First-principles data

Q: What does LAK give for L21 Pd2ZrAl (relaxed using the r2SCAN functional) (remark: the lattice has imaginary phonons at 295 K in one or more functionals)?
A: The G/A (ballistic) across (001) is 0.583 ×10¹⁵ S/m², the G/A (ballistic) across (110) is 0.646 ×10¹⁵ S/m² and the G/A (ballistic) across (111) is 0.689 ×10¹⁵ S/m².

Q: What does r2SCAN meta-GGA give for H_i in a-In-Ga-Zn-O (In:Ga:Zn = 5:1:3) (q = -1, O–H group with O–In = 2.13, 2.15, 2.31 Å and H···O = 1.65 Å to the next O) (remark: a learned potential made the glass; this method's wavenumbers just missed their lab check)?
A: The harmonic O–H stretch wavenumber is 3144 cm-1, the O–H bond length is 0.992 Å and the Bader charge of H is 0.62 e.

Task: estimate the B3LYP-D4/C-PCM result for the second transition state in the aqueous oxidation of the Si-Ge bond of SiH2(OH)-GeH3 (a cluster model of SiGe) by peracetic acid (3 further explicit waters, etchant at 1 mol/L, multistep oxidation; at this point: 2 H transfers).
Answer: interatomic distance r(Si-Ge) for the bond to the departing group 2.412 Å and imaginary frequency magnitude 365 cm-1

Q: What does r2SCAN+rVV10//rev-vdW-DF2 give for cyclo[C(CHCH2)CHCHCHCH]* → cyclo[C(CHCH)CHCHCHCH]* + H* on Rh(111) (remark: not checked against measurements; the slab's lower magnetic state isn't used)?
A: The reaction energy at infinite separation of the adsorbed species is -0.07 eV.